Calculated properties

crystal, case, method, remark, electron Schottky barrier shift (positive if the effective work function rises) [eV]
Ti vacancy in a stack of orthorhombic Hf0.5Zr0.5O2 between TiN(111) electrodes with 5.6 more O per nm², "interface 1, first electrode layer from the oxide, 3 nitrogen and 3 oxygen neighbours, N = 6.3×10¹³ cm⁻²", HSE06, one site in one model; run without spin; only its sign was checked against measurements, 0.15
H on O's site in a stack of amorphous HfO2 between TaN(001) electrodes with 4.8 more O per nm², "1.9 Å from the terminating plane of the electrode at interface 1, local bonding 2 Hf + 1 Ta, density per area 8.0×10¹³ cm⁻²", PBEsol, one site in one model; the defect moves or rebonds away from this site; only its sign was checked against measurements, 0.07
F on O's site in a stack of orthorhombic Hf0.5Zr0.5O2 between W(001) electrodes with 6.0 more O per nm², "1.9 Å from the terminating plane of the electrode at interface 2, local bonding 1 Hf + 2 W, density per area 7.5×10¹³ cm⁻²", r2SCAN, one site in one model; only its sign was checked against measurements, -0.04
interstitial H in a stack of amorphous HfO2 and amorphous SiO2 between TiN(001) electrodes with 1.7 more O per nm², "1.0 Å from the electrode's outer plane at interface 1 (with the amorphous HfO2), 8.6×10¹³ per cm²", PBEsol, one site in one model; only its sign was checked against measurements, -0.06
interstitial H in a heterostructure of monoclinic HfO2(010) between TiN(001) electrodes carrying 7.5 extra O per square nanometre, "at interface 1, 2.1 Å away from the last atomic plane of the electrode, 9.4×10¹³ cm⁻²", PBEsol, one site in one model; only its sign was checked against measurements, -0.01
"interstitial N atom in a stack of amorphous Al2O3 between two W(110) electrodes, with 6.2 excess O atoms per nm²", "at interface 1, 1.3 Å away from the last atomic plane of the electrode, 8.8×10¹³ cm⁻²", LAK, one site in one model; the defect moves or rebonds away from this site; includes a wider rearrangement of the stack; another form of the defect shifts it differently; only its sign was checked against measurements, 0.16
Ru vacancy in a stack of amorphous SiO2 between Ru(0001) electrodes with 1.1 more O per nm², "located in the electrode at a distance of 4.2 Å from interface #1, CN = 12 (Ru), areal concentration 10.5×10¹³ cm⁻²", r2SCAN, one site in one model; only its sign was checked against measurements, 0.00
an O vacancy in a stack of amorphous HfO2 between Ti3AlC(001) electrodes, "1.8 Å from the electrode's outer plane at interface 1, at a site bonded to 1 Al + 2 Hf, 7.2×10¹³ per cm²", LAK, one site in one model; only its sign was checked against measurements, 0.00